r²SCAN+rVV10 gives the Al3 Nd1 Pt1(112) surface (I4mm) an E<sub>surf</sub> of 1.6 J/m2.
r²SCAN+rVV10 predicts that I8 K2 Sr3 (C2/m) has an enthalpy of formation of -1.8 eV per atom.
r2SCAN predicts that N3 U2 (P-3m1) (remark: with spin-orbit coupling) has an energy above the convex hull of competing phases of 32 meV per atom.
Measurements on LiF (Fm-3m) find a band gap of 13.6 eV (direct). HSE06 gives griceite (LiF) a calculated E<sub>g</sub> (direct) of 11.67 eV.
r²SCAN+rVV10 predicts that Ge3 S1 Te2 (P-3m1) has a modulus of rigidity (G) of 47 GPa and a Young's modulus (Y) of 112 GPa.
diffusion Monte Carlo on cohesion (with LDA's fixed nodes, against r²SCAN+rVV10) predicts that Ca1 Cl2 F2 Sr1 (P4/nmm) has a DMC correction to the cohesive energy of -0.19 eV per atom.
r2SCAN gives Ga1 O1 Ti3 (Cmcm) an enthalpy of formation of -1.5 eV per atom.
r2SCAN gives Ga1 O1 (Imm2) a bulk modulus of 76 GPa.
r2SCAN gives the B1 O3 Y1(111) surface (Pnma) an E<sub>surf</sub> of 1.0 J/m2.
r2SCAN predicts that Ba3 Co10 O17 (R-3m) (remark: the magnetic order is undecided) has a largest atomic magnetic moment of 2.72 Bohr magnetons, a magnetisation μ<sub>0M</sub> of 0.13 T, an absolute value of the spin polarization at E<sub>F</sub> of 42 % and an energy by which FM order is favored over the best competing order of -49 meV per magnetic atom.
r2SCAN gives Cr4 Cu1 Se8 Zn1 (F-43m) a magnetic moment of 0.8 Bohr magnetons per atom.
r2SCAN predicts that the Fe4 Ni5 Zn1(001) surface (Pmmm) has a work function φ of 4.5 eV.
r²SCANh predicts that Ca3FeO6 (R-3) has a crystal density of 3.45 g/cc and an energy above the convex hull of competing phases of 151 meV per atom.
r²SCAN+rVV10 predicts that As2 Cd1 Sr2 (Cmc2<sub>1</sub>) has a crystal density of 5.10 g/cc, an energy above the convex hull of competing phases of -72 meV per atom and a cohesive energy of 3.42 eV per atom.
r2SCAN predicts that the F6 In1 Li1 Tl2(110) surface (Fm-3m) has an E<sub>surf</sub> of 0.3 J/m2.
Measurements on In1 O9 P3 (phase not stated) find a band gap of 5.6 eV. r²SCAN+rVV10 predicts that In1 O9 P3 (Cc) has a calculated energy gap of 5.4 eV.